Computed values

At the GGA-PBEsol level, Cl substituting for S (site 2 of 5) in HgMg4S5 [#8] (1 in 15) (remark: doubtful: the moment doesn't fit the electron count, so bands are partly filled on this k-mesh) shows a net spin moment of the cell of 0.556 μB and a largest spin moment on one atom of 0.054 μB.